HSE06 run on monoclinic bismuth oxide (Bi2O3) [C2/m] finished: calculated least direct gap = 3.27 eV; vs lab value: Bi2O3 (β, tetragonal, P-421c): band gap 2.58 eV